compound, symmetry, theory, remark, theoretical band gap [eV]
ZnFeGeO4, P4122, HSE06, -, 2.04
La2Pd4Sb3As, P-4m2, HSE06, -, 0.00
Tl2CeGeSe4, P2/m, HSE06, -, 0.86
MgSn4Se5, R-3m, r²SCAN+rVV10, -, 0.00
Cs2Te4O9, I-42d, HSE06, -, 3.81
Y2H4S, R-3m, HSE06, -, 1.87
Be3Mn4Ge3O12S, P-43n, HSE06, -, 4.08
Ba2Fe4AsP3, Amm2, HSE06, -, 0.00
Fe5O3F7, C2, HSE06, -, 1.40
garnet-type Ca3Ga2Ge3O12, -, HSE06, -, 5.12
Na3Ca(CO3)(PO4), P21/m, HSE06, -, 6.20
Rb3Li2UCl9, P-3m1, HSE06, -, 3.19
C12H23N2P, Cmc21, HSE06, -, 4.62
BaCaSb, P4/nmm, HSE06, -, 0.00
monazite SmPO4, -, r2SCAN, 4f levels left out, 6.43
CsTl2CuCl5, I4/mcm, r²SCAN+rVV10, -, 0.00